When a surface Ni atom (bonded to 2 H and 9 Ni; 0.1 Å above the adsorbate-free surface's top heavy atom) beside the adsorbed product of the step H2 → H* + H* (H2 dissociates at a bond to H) on bare Ni(111) (coverage 1.20 per nm²) is calculated with r2SCAN ΔSCF on r2SCAN+rVV10 geometries (remark: its calibration, in a metal, may not carry over; the product may have lower forms; about the mean of a spin-split line), the BE(Ni 2p3/2) relative to the Fermi edge with single-line experimental calibration is 852.08 eV.
When a surface Ni atom (bonded to 4 Si, and to Ti of the adsorbate; 0.1 Å below the adsorbate-free surface's top heavy atom) beside intact adsorbed Ti(OMe)4 on bare NiSi(010), in the setting Pnma, whose b is the shortest axis (coverage 0.89 per nm²) is calculated with PBEsol ΔSCF on r2SCAN+rVV10 geometries (remark: its lab check passed, but had no case like this; the thin slab distorts; the surface is metastable, as it has a lower form; partly dissociated, with a bond stretched by over 18%; its calibration, in a metal, may not carry over), the BE(Ni 2p3/2) relative to the Fermi edge with single-line experimental calibration is 853.40 eV.